Simulation summary

Formula; Symmetry; Theory; Result
GeO₈Sr₆; Fm3̄m; DFT (r2SCAN); "average QTAIM atomic volume of Sr 17.5 Å3; average QTAIM atomic volume of Ge 7.1 Å3; average QTAIM atomic volume of O 16.9 Å3"
Ba2MnN3; Cmce; DFT (r2SCAN); cell volume per atom 17.8 Å^3/atom